Simulation summary

Task: estimate the RPBE result for the (001) surface of Nb2B3Sb (Imma) (slab: large).
Answer: H adsorption energy (RPBE) 0.45 eV

Task: estimate the r2SCAN result for MnZr4N5 (I4/m).
Answer: largest atomic magnetic moment 4.00 μ_B, volume magnetization μ_0M 0.00 T, unsigned degree of spin polarisation at E_F 0.00 % and energy gain of the FM state over the most stable alternative spin configuration -38 meV per magnetic atom

Q: What does r2SCAN+rVV10 give for the (10-11) face of Rb2Na (P63/mmc)?
A: The surface formation energy is 0.08 J m-2.

Task: estimate the revTPSS result for Ce3BiO4 (P4/mmm).
Answer: E_form -2.96 eV per atom